Calculated properties

## [Ni(C2HO4)(H2O)5]⁺(aq), octahedral, triplet, ligand bound by 1 carboxyl O, protonated at carboxyl O; ligand, in any protonation state: oxalate
B3LYP-D4/C-PCM with 12 explicit outer waters results
mean bond length from Ni to the ligand's carboxyl O: 2.052 Å
mean bond length from Ni to water: 2.106 Å
number of hydrogen bonds donated to the outer waters: 9
number of hydrogen bonds accepted from the outer waters: 6